HfGeSi4N8 [Pm], +2.25% uniaxial strain along [010] | MACE-MPA-0 (machine-learned potential) | volume per atom 12 Å3/atom
MoSi2C3 [P3m1] | r²SCAN | ΔEf 0.0 eV atom⁻¹